{"compound": "monoclinic hafnium dioxide", "space_group": "P21/c, no. 14", "system": "complex formed by a carbon dopant on an oxygen site and a silicon dopant on a hafnium site (C_O–Si_Hf), in its lowest form at each charge", "method": "r²SCAN", "remark": "not checked against measurements", "relaxation volume (charge state -2, electron reservoir at the VBM) [Å3]": 7.6, "relaxation volume at charge -2, Fermi level at the bottom of the conduction band [Å3]": 5.9, "dE_f/dε_∥ ((001) biaxial strain, tension positive, charge state -2, E_F = E_VBM) [meV/%]": -54, "strain derivative of the defect formation energy under uniaxial tension along [100], charge state -2, Fermi level at the VBM [meV/%]": -186}
{"compound": "Mo3Al", "space_group": "Pm-3n", "system": "Ru on Mo's site", "method": "r²SCAN", "Ω_rel (supercell size: 216 sites) [Å3]": -2.0, "d_min(defect–Mo) [Å]": 2.49, "Bader charge on the Ru point-defect atom [e]": -1.40}
{"compound": "beta-Si3N4", "space_group": "P63/m", "system": "C on N's site next to O on N's site, in its lowest form at each charge", "method": "r²SCAN", "remark": "not checked against measurements", "V_rel (q = 0) [Å3]": 2.1, "strain derivative of the formation energy in charge state 0 under tensile biaxial strain in the (001) plane [meV/%]": -25, "minimum ∂E_form/∂ε over orientations, uniaxial tension along [100] with lateral relaxation, charge state 0 [meV/%]": -44, "maximum ∂E_form/∂ε over orientations, uniaxial tension along [100] with lateral relaxation, charge state 0 [meV/%]": 49}
{"compound": "diamond cubic Si", "space_group": "Fd-3m", "system": "C on Si's site next to a vacancy of Si, in the lowest form on its migration path", "method": "GGA-PBEsol", "remark": "a rival form or path lies close; the same calculation in r2SCAN missed its lab check", "relaxation volume (charge state -1, electron reservoir at the VBM) [Å3]": -36.1, "relaxation volume at charge -1, Fermi level at the bottom of the conduction band [Å3]": -33.1}
{"compound": "InGaZnO4 (indium gallium zinc oxide)", "space_group": "P2/m, no. 10", "system": "complex formed by a lithium dopant on a zinc site and a zinc-on-gallium antisite (Li_Zn–Zn_Ga), with its cations ordered, in its lowest form at each charge", "method": "r²SCAN", "remark": "not checked against measurements", "relaxation volume (charge state -1, electron reservoir at the VBM) [Å3]": 0.1, "relaxation volume at charge -1, Fermi level at the bottom of the conduction band [Å3]": -3.0}
{"compound": "wurtzite GaN", "space_group": "P63mc", "system": "interstitial Ar, in the lowest form on its migration path", "method": "r²SCAN", "remark": "not checked against measurements", "V_rel (q = 0) [Å3]": 21.5}
{"compound": "AlN (aluminium nitride)", "system": "complex formed by a silicon dopant on an aluminum site and a vacancy on the nitrogen sublattice (Si_Al–V_N), in its lowest form at each charge", "method": "HSE", "remark": "not checked against measurements", "relaxation volume (charge state -1, electron reservoir at the VBM) [Å3]": -0.9, "relaxation volume at charge -1, Fermi level at the bottom of the conduction band [Å3]": -7.9, "dE_f/dε_∥ ((001) biaxial strain, tension positive, charge state -1, E_F = E_VBM) [meV/%]": 74, "strain derivative of the defect formation energy for uniaxial stress along [100] (tensile strain positive), charge state -1, E_F at the VBM, minimum over defect orientations [meV/%]": -17, "maximum strain derivative of the defect formation energy over orientations, uniaxial tension along [100], charge state -1, Fermi level at the VBM [meV/%]": 48}
{"compound": "W", "space_group": "Im-3m", "system": "Re on W's site", "method": "RPBE", "remark": "the same calculation in PBEsol missed its lab check", "relaxation volume ΔV_rel [Å3]": -1.1, "strain derivative of the formation energy under tensile biaxial strain in the (110) plane [meV/%]": 25, "strain derivative of the defect formation energy under uniaxial tension along [100] [meV/%]": 9}
{"compound": "Re2Al", "space_group": "I4/mmm, no. 139", "system": "nitrogen in an interstitial position (N_i)", "method": "r²SCAN", "Ω_rel (supercell size: 216 sites) [Å3]": 4.7, "d_min(defect–Al) [Å]": 1.82, "Bader charge on the N point-defect atom [e]": -1.98}
{"compound": "bcc elemental iron", "space_group": "Im-3m, no. 229", "system": "substitutional beryllium dopant (Be_Fe)", "method": "GGA-PBEsol", "remark": "the same calculation in RPBE missed its lab check", "relaxation volume ΔV_rel [Å3]": -3.4, "strain derivative of the formation energy under tensile biaxial strain in the (110) plane [meV/%]": 59, "strain derivative of the defect formation energy under uniaxial tension along [100] [meV/%]": 14}
{"compound": "Pt (platinum)", "system": "substitutional rhenium dopant (Re_Pt)", "method": "GGA-PBEsol", "remark": "this method missed its lab check", "relaxation volume ΔV_rel [Å3]": -0.9, "strain derivative of the formation energy under tensile biaxial strain in the (111) plane [meV/%]": 13, "strain derivative of the defect formation energy under uniaxial tension along [100] [meV/%]": 3}
{"compound": "alpha-aluminium oxide", "system": "niobium dopant on an aluminum site (Nb_Al), in its lowest form at each charge", "method": "DD-r2SCAN", "remark": "not checked against measurements", "relaxation volume (charge state +1, electron reservoir at the VBM) [Å3]": 9.3, "relaxation volume at charge +1, Fermi level at the bottom of the conduction band [Å3]": 17.3}
{"compound": "ZrSiO4", "space_group": "I41/amd", "system": "interstitial P, in the lowest form on its migration path", "method": "r²SCAN", "remark": "a rival form or path lies close; not checked against measurements", "relaxation volume (charge state -1, electron reservoir at the VBM) [Å3]": 16.0, "relaxation volume at charge -1, Fermi level at the bottom of the conduction band [Å3]": 11.6}
{"compound": "Ti2AlN", "space_group": "P63/mmc, no. 194", "system": "hydrogen in an interstitial position (H_i), another low site, H next to 3 Ti and 3 Al and 1 N, 2.03 Å from the nearest ideal Ti site", "method": "r²SCAN", "remark": "rough, from a coarse k-mesh", "relaxation volume ΔV_rel [Å3]": -0.1}
{"compound": "rutile germanium oxide", "space_group": "P42/mnm, no. 136", "system": "silicon dopant on a germanium site (Si_Ge), in its lowest form at each charge", "method": "HSE", "remark": "not checked against measurements", "V_rel (q = 0) [Å3]": -4.7, "strain derivative of the formation energy in charge state 0 under tensile biaxial strain in the (001) plane [meV/%]": 69, "dE_f/dε (uniaxial stress ∥ [100], tensile ε > 0, q = 0) [meV/%]": 19}
{"compound": "4H-carborundum", "system": "complex formed by a boron dopant on a carbon site and fluorine in an interstitial position (B_C–F_i), in its lowest form at each charge", "method": "r²SCAN", "remark": "not checked against measurements", "relaxation volume (charge state +1, electron reservoir at the VBM) [Å3]": 13.8, "relaxation volume at charge +1, Fermi level at the bottom of the conduction band [Å3]": 14.2, "dE_f/dε_∥ ((001) biaxial strain, tension positive, charge state +1, E_F = E_VBM) [meV/%]": -227, "strain derivative of the defect formation energy for uniaxial stress along [100] (tensile strain positive), charge state +1, E_F at the VBM, minimum over defect orientations [meV/%]": -130, "maximum strain derivative of the defect formation energy over orientations, uniaxial tension along [100], charge state +1, Fermi level at the VBM [meV/%]": -71}
{"compound": "rutile stannic oxide", "space_group": "P42/mnm, no. 136", "system": "oxygen self-interstitial (O_i), in its lowest form at each charge", "method": "HSE", "remark": "not checked against measurements", "relaxation volume (charge state +1, electron reservoir at the VBM) [Å3]": 8.9, "relaxation volume at charge +1, Fermi level at the bottom of the conduction band [Å3]": 17.7}
{"compound": "Ta", "space_group": "Im-3m", "system": "O migration by the interstitial mechanism, at the highest saddle for diffusion in three dimensions, O next to 4 Ta", "method": "r²SCAN", "remark": "rough, from a coarse k-mesh", "relaxation volume ΔV_rel [Å3]": 9.6}
{"compound": "NiAl (nickel monoaluminide)", "space_group": "Pm-3m, no. 221", "system": "germanium dopant on a nickel site (Ge_Ni)", "method": "r²SCAN", "Ω_rel (supercell size: 216 sites) [Å3]": 7.6, "d_min(defect–Al) [Å]": 2.59, "Bader charge on the Ge point-defect atom [e]": -1.62}
{"compound": "cubic diamond (carbon)", "system": "substitutional scandium dopant (Sc_C), in its lowest form at each charge", "method": "HSE", "V_rel (q = 0) [Å3]": 12.8, "minimum dE_f/dε over defect orientations for biaxial tensile strain in the (001) plane, charge state 0 [meV/%]": -707, "max. slope of formation energy vs. (001) biaxial tensile strain across orientational variants of the defect, charge 0 [meV/%]": -641, "minimum ∂E_form/∂ε over orientations, uniaxial tension along [110] with lateral relaxation, charge state 0 [meV/%]": -486, "maximum ∂E_form/∂ε over orientations, uniaxial tension along [110] with lateral relaxation, charge state 0 [meV/%]": -214}
{"compound": "RuSi (ruthenium monosilicide)", "space_group": "Pm-3m, no. 221", "system": "boron in an interstitial position (B_i)", "method": "r²SCAN", "Ω_rel (supercell size: 216 sites) [Å3]": 12.4, "d_min(defect–Si) [Å]": 1.86, "Bader charge on the B point-defect atom [e]": -1.60}
{"compound": "Ag", "space_group": "Fm-3m", "system": "Mg on Ag's site", "method": "GGA-PBEsol", "remark": "this method missed its lab check", "relaxation volume ΔV_rel [Å3]": 1.2, "strain derivative of the formation energy under tensile biaxial strain in the (111) plane [meV/%]": -10, "strain derivative of the defect formation energy under uniaxial tension along [100] [meV/%]": -1}
{"compound": "CoSi (cobalt monosilicide)", "space_group": "P213, no. 198", "system": "magnesium dopant on a cobalt site (Mg_Co)", "method": "r²SCAN", "Ω_rel (supercell size: 216 sites) [Å3]": 8.5, "d_min(defect–Si) [Å]": 2.45, "displacement of the Mg defect atom from its site center [Å]": 0.07, "Bader charge on the Mg point-defect atom [e]": 1.61}
{"compound": "Mo", "space_group": "Im-3m", "system": "interstitial He, in the lowest form on its migration path", "method": "RPBE", "remark": "the same calculation in PBEsol missed its lab check", "relaxation volume ΔV_rel [Å3]": 6.7}
{"compound": "Al3Sc", "space_group": "Pm-3m", "system": "Ar on Al's site", "method": "r²SCAN", "Ω_rel (supercell size: 216 sites) [Å3]": 18.3, "d_min(defect–Sc) [Å]": 2.94, "Bader charge on the Ar point-defect atom [e]": -0.29}
{"compound": "zinc-blende SiGe", "space_group": "F-43m", "system": "interstitial Zn, an ordered alloy, in its lowest form at each charge", "method": "HSE", "remark": "not checked against measurements", "relaxation volume (charge state +1, electron reservoir at the VBM) [Å3]": 13.8, "relaxation volume at charge +1, Fermi level at the bottom of the conduction band [Å3]": 11.0, "dE_f/dε_∥ ((001) biaxial strain, tension positive, charge state +1, E_F = E_VBM) [meV/%]": -95, "strain derivative of the defect formation energy under uniaxial tension along [110], charge state +1, Fermi level at the VBM [meV/%]": -46}
{"compound": "MgO (magnesia)", "system": "complex formed by a boron dopant on a magnesium site and a fluorine dopant on an oxygen site (B_Mg–F_O), in its lowest form at each charge", "method": "DD-r2SCAN", "remark": "not checked against measurements", "relaxation volume (charge state +2, electron reservoir at the VBM) [Å3]": 4.7, "relaxation volume at charge +2, Fermi level at the bottom of the conduction band [Å3]": 25.4, "(dE_f/dε_∥)_min over orientations, (001) biaxial strain, tension positive, q = +2, E_F = E_VBM [meV/%]": -100, "max. slope of formation energy vs. (001) biaxial tensile strain across orientational variants of the defect, q = +2, E_F = VBM [meV/%]": -61, "strain derivative of the defect formation energy for uniaxial stress along [110] (tensile strain positive), charge state +2, E_F at the VBM, minimum over defect orientations [meV/%]": -69, "maximum strain derivative of the defect formation energy over orientations, uniaxial tension along [110], charge state +2, Fermi level at the VBM [meV/%]": -6}
{"compound": "GaAs (gallium(III) arsenide)", "system": "boron in an interstitial position (B_i), in the lowest form on its migration path", "method": "r²SCAN", "remark": "a rival form or path lies close; this method missed its lab check", "relaxation volume (charge state +1, electron reservoir at the VBM) [Å3]": 19.1, "relaxation volume at charge +1, Fermi level at the bottom of the conduction band [Å3]": 36.8}
{"compound": "TaN", "space_group": "P-6m2", "system": "F migration by the interstitial mechanism, at the highest saddle for diffusion along [001], F next to 3 N and 6 Ta", "method": "r²SCAN", "remark": "rough, from a coarse k-mesh", "relaxation volume ΔV_rel [Å3]": 8.5}
{"compound": "Si2N2O", "space_group": "Cmc21", "system": "Co on Si's site, in its lowest form at each charge", "method": "r²SCAN", "remark": "not checked against measurements", "V_rel (q = 0) [Å3]": 7.0}
{"compound": "Al3Ta (tantalum trialuminide)", "space_group": "I4/mmm, no. 139", "system": "vacancy on the tantalum sublattice (V_Ta), D022 structure", "method": "r²SCAN", "Ω_rel (supercell size: 256 sites) [Å3]": -2.2, "d_min(vacancy–Al) [Å]": 2.59}
{"compound": "alpha-quartz SiO2", "space_group": "P3221", "system": "Ge on Si's site, in its lowest form at each charge", "method": "r²SCAN", "remark": "not checked against measurements", "V_rel (q = 0) [Å3]": 2.3, "strain derivative of the formation energy in charge state 0 under tensile biaxial strain in the (001) plane [meV/%]": -7, "minimum ∂E_form/∂ε over orientations, uniaxial tension along [100] with lateral relaxation, charge state 0 [meV/%]": -5, "maximum ∂E_form/∂ε over orientations, uniaxial tension along [100] with lateral relaxation, charge state 0 [meV/%]": 2}